Calculated properties

| Formula | Symmetry | System | Theory | Density of states within about 0.2 eV of the Fermi level [states/eV per atom] | Energy relative to the unstrained cell [meV/atom] | Uniaxial stress, positive in tension [GPa] |
|---|---|---|---|---|---|---|
| monoclinic TaWS₂Te₂ | Cm | +3% strain along the [010] axis, no transverse cell relaxation | r2SCAN+D3(BJ) | 0.520 | 9.776 | 4.779 |